| formula | space group | method | remark | result |
|---|---|---|---|---|
| ordered Sn0.5Si0.5O2 | C2, No. 5 | MACE-MPA-0 (machine-learned potential) | without LO-TO splitting | highest Γ-point phonon frequency 1105 cm^-1 |
| GeSb2S4 | I-4m2 | PBEsol | - | E_form -0.20 eV per atom |